| formula | system | functional | total spin population on the C atoms [electrons] | total spin population on the O atoms [electrons] | total spin population on the Si atoms [electrons] |
|---|---|---|---|---|---|
| 4H-SiC | carbon self-interstitial adjacent to an oxygen interstitial defect, 4H phase, +1 charge state, spin-1/2 state, near-Cs symmetry | HSE06 | 0.78 | 0.01 | 0.22 |